r2SCAN run on Fe2In3GaSe8 (C2) (remark: doubtful: it includes the strain energy of another functional's geometry) finished: energy of mixing ΔE_mix (reference states: FeIn2Se4 and FeGa2Se4, both in space group I-42m) = 3.376 meV/atom
PET-OMat-S (machine-learned potential) run on FeInGaSe4 (I-4, No. 82) finished: energy of mixing ΔE_mix (reference states: FeIn2Se4 and FeGa2Se4, both in space group I-42m) = 0.264 meV/atom